DFT results

Formula	Symmetry	Case	Method	Remark	Result
dried amorphous SiO2, with strained, exposed Si and 1.4 free OH per nm²	-	O atom (in C3H5O2; bonded to C, and to Si of the surface) of reacted EtCOOH (split into C3H5O2 (on Si) and H (on O)), coverage 0.69 per nm²	r2SCAN ΔSCF on r2SCAN+rVV10 geometries	its lab check passed, but had no case like this; one small patch, and a learned potential made the glass; the surface is metastable, as it has a lower form; other products may be lower	core-level O 1s binding energy (from the vacuum level of the adsorbate-free surface, calibrated to one measured line) 539.08 eV; core-level O 1s binding-energy shift (relative to the substrate's own line) 0.91 eV; initial-state part of the O 1s shift (relative to the substrate's own line) 0.91 eV; final-state (screening) part of the O 1s shift (relative to the substrate's own line) 0.00 eV
free pair of neutral helium and osmium atoms	-	lowest electronic state found, relative to the separate atoms	scalar-relativistic MP2	not checked against measurements; lacks spin-orbit coupling, which matters here	interaction energy (0.6 Å apart) 140.1 eV; interaction energy (0.7 Å apart) 81.04 eV; interaction energy (0.8 Å apart) 48.15 eV; interaction energy (0.9 Å apart) 28.87 eV; interaction energy (1 Å apart) 17.30 eV; interaction energy (1.1 Å apart) 10.38 eV
β-Si3N4(0001) surface terminated with 6.0 NH2 and 6.0 NH per nm²	-	band of the bend of NH bonded to two Si (the lower in wavenumber of 2 such; one mode per cell) at the reacting site before the step N-H* + SiMe2(NMe2)2 → N-SiMe2(NMe2)* + HNMe2, 1.5 nm² cell	r2SCAN+rVV10	not checked against measurements; less sure, as it couples to atoms that were held	infrared intensity (per cell, field normal to the surface) 0.1 km/mol
monoclinic hafnium oxide	-	S-on-O substitution (SO), on the O site with 3 Hf neighbours at a mean 2.08 Å, net spin 0 μB at charge 0 and 1 μB at charge -1	r2SCAN + one-dimensional multiphonon theory with HSE06 coupling	one charge would lose its carrier to a band; from an extrapolated curve; near or past the s-wave limit, so it only shows fast capture; such values missed their lab check badly, and real capture can be far faster	direct multiphonon capture cross-section at 300 K (electron capture at charge 0) 5.6e-17 cm²
interstitial Cl in amorphous InGaZnO4 of low density (4.75 g/cm³)	-	at a site where it rests at charge -1 as a chloride ion, with Cl bonded to In at 2.56 Å, In at 2.74 Å, Fermi level at the conduction band minimum, against ½Cl2	DD-PBE0	a learned potential made the glass; not checked against measurements; one site in one model	formation energy (charge -1) -2.56 eV
SiGe:B (F-43m, [B] = 1.5×10²¹ cm⁻³, 6.25% of the Si sublattice)	-	ordered alloy, periodic array of neutral dopants, at the undoped r2SCAN lattice, no spin-orbit coupling	TASK on r2SCAN geometries	not checked against measurements	shift of the valence band edge on doping (aligned at the host's cores) 0.152 eV; spectral weight kept by the valence band edge 99 %; share of the valence band edge on B 3.3 %; shift of the conduction band edge on doping (aligned at the host's cores) 0.122 eV; spectral weight kept by the conduction band edge 99 %; share of the conduction band edge on B 1.5 %
GaAs	F-43m	in compression along [111], other stresses relaxed	DFT (r2SCAN)	past the first instability in r2SCAN	transverse strain (perpendicular to the load and to [1-10], at 20% compressive strain) 6.0 %; transverse strain (perpendicular to the load and to [1-10], at 22% compressive strain) 7.0 %; transverse strain (perpendicular to the load and to [1-10], at 24% compressive strain) 8.3 %
single Hf impurity on a subsurface Co site 1.9 Å deep in ferromagnetic Co(0001)	-	-	rev-vdW-DF2	this method missed its lab check on pure metals	substitution energy (Hf taken from solid Hf, Co returned to ferromagnetic solid Co) -0.10 eV; segregation energy (from the like site 4.0 Å deep, negative if this site is favored) -0.08 eV
polar o-phase of Hf0.5Zr0.5O2 (space group Pca2_1) doped with W at 6.25% of cation sites and charge-balanced by vacancies on 3.12% of cation sites	-	stress-free, one quasi-random Zr15Hf14W2O64 cell	r2SCAN+rVV10	-	effective coordination number of W 5.7; mean bond length of W 1.934 Å; effective coordination number of Hf 6.7; mean bond length of Hf 2.129 Å; effective coordination number of Zr 6.6; mean bond length of Zr 2.139 Å
reaction of NH2OH with Ge(OH)2(GeH3)2 in water to give Ge(OH)2(GeH3)(ONH2) and GeH4	-	undissociated molecules at 1 mol/L in pure water, no explicit solvent	PBE0-D3(BJ)/SMD//B3LYP-D4	checked against only a few measurements	Gibbs energy of reaction at 25 °C -4.3 kJ/mol
gallium nitride	-	O–F defect pair (O(N)–F(i)), charge +1, spin 1/2, about C1 symmetry, nucleus: Ga with 4 N at 1.94 Å, 1.94 Å from the atom with the most spin	DD-PBE0 on HSE06 geometries	this charge is never the stable one; the isotropic part lacks core polarization	isotropic ⁶⁹Ga hyperfine coupling a -77.8 MHz; axial ⁶⁹Ga hyperfine coupling b (A∥ = a + 2b) -1.78 MHz
clean α-Al2O3(0001)	-	surface O atom (bonded to 2 Al, and to B of the adsorbate; 0.5 Å above the adsorbate-free surface's top heavy atom; one of 2 alike) beside reacted BCl3 (split into BCl2 (on Al and O) and Cl (on Al)), coverage 0.73 per nm²	PBEsol ΔSCF on r2SCAN+rVV10 geometries	its lab check passed, but had no case like this; other products may be lower	core-level O 1s binding energy (from the vacuum level of the adsorbate-free surface, calibrated to one measured line) 536.87 eV; core-level O 1s binding-energy shift (relative to the substrate's own line) 1.40 eV
the gas-phase reaction AlBr3(PH3) → AlBr3 + PH3	-	-	a collision-limit estimate on r2SCAN-D4//PBE0-D3(BJ)	not checked against measurements	log10 of an upper bound on the high-pressure rate constant in s⁻¹ (200 °C) 8.7; log10 of an upper bound on the high-pressure rate constant in s⁻¹ (300 °C) 10.2; log10 of an upper bound on the high-pressure rate constant in s⁻¹ (400 °C) 11.3
CH3NCH2* dissociation to CH3NCH* + H* at the (321) surface of molybdenum	-	-	r2SCAN+rVV10//rev-vdW-DF2	not checked against measurements	reaction energy (each species adsorbed separately) -0.57 eV
the first transition state in the aqueous cleavage of the In-As bond of In(OH)2(H2O)-AsH2 (a cluster model of InAs) by HBr	-	3 further explicit waters, etchant at 1 mol/L, its parts already together, a path on which the metal first binds the new group; at this point: In-Br forms	B3LYP-D4/C-PCM	-	In-As distance (bond to the leaving group) 2.584 Å; magnitude of the imaginary frequency 49 cm-1; In-Br distance (forming bond) 3.251 Å; angle between the forming bond and the bond to the leaving group 84 degrees
substitutional H on the Se site in freestanding 2H-WSe2 monolayer	-	-	hybrid DFT (HSE06)	such sites, shapes and spins missed their lab check	distance from the H atom to its nearest neighbour, W (charge -1) 2.04 Å; Bader charge of the H atom (charge -1) -0.41 e
dissociative attachment process e + GeHF3 → H + GeF3⁻ in the gas phase	-	-	PBE0-D3(BJ)//ωB97X-D3(BJ)	not checked against measurements	thermochemical threshold energy at 0 K -0.19 eV
gas-phase fragmentation [CH2FI]⁻ (weakly associated fragments) → [CH2F]⁻ + I	-	-	ωB97M-V//ωB97X-D3(BJ)	not checked against measurements	dissociation energy at 0 K 2.97 eV
wurtzite-structure AlN containing 8.33 at.% zinc and 8.33 at.% silicon relative to total cations	-	stress-free, one quasi-random Al40Zn4Si4N48 cell	r2SCAN+rVV10	-	static permittivity perpendicular to c (at fixed strain) 8.13; static permittivity along c (at fixed strain) 9.54
bare (100) face of TiN	-	MoCl5 adsorbed on a full inhibitor layer of thiophene (bound by thiophene → C4H3S* + ½ H2; 3.9 per nm²), 1.78 nm² cell, gas at 10 Pa	transition-state theory on r2SCAN+rVV10	not checked against measurements; with estimated vibrations	log10 of the equilibrium fractional coverage by the intact molecule, ignoring reactions (400 °C) 0.0
N-doped 4H-SiC (P6₃mc, 1.56% of C sites substituted, 7.6×10²⁰ cm⁻³)	-	periodic array of neutral dopants, site beside 4 Si (quasi-cubic), at the undoped r2SCAN lattice, site symmetry 3m, no spin-orbit coupling	HSE06 on r2SCAN geometries	not checked against measurements; another form is close in energy, and other methods may prefer it	Fermi level above the conduction band edge (undoped host with as many electrons in rigid bands) 0.288 eV; density of states at the Fermi level (undoped host with as many electrons in rigid bands) 5.6e+21 per eV per cm³
gaseous ScFCl2⁻	-	doublet, anion of: dichlorofluoroscandium	ωB97X-D3(BJ)	-	Sc-F distance 1.907 Å; Sc-Cl distance (center to ligand) 2.411 Å; Cl-Sc-Cl angle 123 degrees; smallest Cl-Sc-F angle 118 degrees; largest Cl-Sc-F angle 119 degrees
reaction Ir(MeCp)(chd)* → Ir(chd)* + (MeCp)* on Ir(111)	-	chd: 1,3-cyclohexadiene	harmonic transition-state theory on optB88-vdW//rev-vdW-DF2	the same calculation in rev-vdW-DF2 missed its lab check on barriers; the path may rise further; only an estimate, as no saddle converged	log10 of the forward rate constant in s⁻¹ (200 °C) 8.5; log10 of the forward rate constant in s⁻¹ (300 °C) 9.1; log10 of the forward rate constant in s⁻¹ (400 °C) 9.6; log10 of the backward rate constant in s⁻¹ (300 °C, per site at unit coverages) -15.1; log10 of the reaction probability per collision from the gas (300 °C) 0.0
reaction Ru(MeCp)2(g) + 12 HCOOH(g) → Ru(s) + 24 CO(g) + 19 H2(g)	-	-	rev-vdW-DF2	this method missed its lab check, putting depositions too far uphill	electronic reaction energy 29.55 eV; reaction free energy with each gas at 1 bar (200 °C) 4.62 eV; reaction free energy with each gas at 1 bar (300 °C) 0.46 eV; reaction free energy with each gas at 1 bar (400 °C) -3.72 eV
gaseous MoF4Cl⁺	-	cation of: chlorotetrafluoromolybdenum	ωB97M-V//ωB97X-D3(BJ)	-	ground-state spin multiplicity 1
gaseous FeH(CO)3	-	name: tricarbonylhydridoiron	binary-encounter-Bethe (BEB) theory on Hartree-Fock orbitals with an ωB97M-V threshold	not checked against measurements; Hartree-Fock's electronic state may differ from DFT's	total electron-impact ionization cross section at 50 eV 8.94 Å²; total electron-impact ionization cross section at 70 eV 10.2 Å²; total electron-impact ionization cross section at 100 eV 10.6 Å²; total electron-impact ionization cross section at 200 eV 9.42 Å²; total electron-impact ionization cross section at 500 eV 6.11 Å²; total electron-impact ionization cross section at 1000 eV 3.87 Å²
wurtzite AlN alloyed with Sc at 16.7% of cation sites, where Sc-containing and Sc-free basal cation planes alternate	-	stress-free, Al40Sc8N48 cell	DFT (r2SCAN)	-	lattice constant a 3.181 Å; lattice constant c 5.025 Å
gas-phase ligand exchange Ir(C2H4)2Cp + AlCl3 → Ir(C2H4)2Cl + AlCpCl2	-	-	ωB97X-D3(BJ)	-	transition-state entropy at 298 K and 1 bar (relative to the separated reactants, singlet path, step 1 of 2) -196.7 J/(mol K); zero-point contribution to the transition-state enthalpy (relative to the separated reactants, singlet path, step 1 of 2) 2.7 kJ/mol
amorphous Si4O5N2	-	one CH4 molecule, at one cell's bottleneck, in a ring of 6 Si, 3 N and 3 O atoms, centred 1.97 Å from the nearest atom of the undisturbed glass, closest contact H to O 1.89 Å	PBE0-D3(BJ) on r2SCAN+rVV10 geometries	not checked against measurements; a learned potential made the glass	barrier to permeation (highest point of the easiest path through the glass, relative to the free gas) 2.23 eV; barrier to diffusion (highest point of the easiest path through the glass, relative to the lowest site) 2.55 eV
amorphous 2:2:1 indium-gallium-zinc oxide	-	Ga atom (bonded to 5 O; to 4 O without the defect; 2.50 Å from the defect) at interstitial H (charge -1; as a hydroxyl; nearest metals Zn at 2.5 Å, Ga at 2.5 Å, In at 2.8 Å, Zn at 2.8 Å and In at 3.0 Å)	LAK on r2SCAN geometries	such values missed their lab check; a learned potential made the glass; metals trap two of the electrons, and in HSE06 such forms are almost never as stable as charge +1; the sign means little, as η is near 1	quadrupole coupling C_Q of ⁷¹Ga 11.3 MHz
wurtzite AlN	P63mc	interstitial C, net spin 1 μB at charge -1 and 0 μB at charge -2, in a metastable form at charge -2	DFT (r2SCAN)	such barriers missed their lab check, and real ones can be far lower	classical capture barrier from the configuration-coordinate curves (electron capture at charge -1) 0.02 eV; Marcus capture barrier (electron capture at charge -1) 0.01 eV; Marcus capture barrier (hole capture at charge -2) 2.40 eV
cubic gallium antimonide	F-43m	90° Shockley partial dislocation, Burgers vector 1/6⟨112⟩, line along ⟨110⟩, glide plane (111), core structure: glide set, with the single-period reconstruction, dipole array with cores 21 Å apart	dielectric-dependent r2SCAN hybrid on r2SCAN geometries	not checked against measurements; the cell has little or no gap, so it may not be converged; an electronic state is unsure	line energy (core, elastic and stacking fault parts, mean of the Ga and Sb cores) 0.470 eV/Å